Calculated properties

r2SCAN meta-GGA predicts that Al8Cu4Ag3CsTe16 (I-4) has a cell volume per atom of 30.4 Å³ per atom. DFT (PBEsol) predicts that La3Sb2Te (Immm) has a cell volume per atom of 33.3 Å³ per atom. r2SCANh gives Al8Cd16CuAg7S32 (I-42m) a cell volume per atom of 23.0 Å³ per atom. r2SCAN meta-GGA predicts that ZnV2C MAX phase has a cell volume per atom of 11.8 Å³ per atom.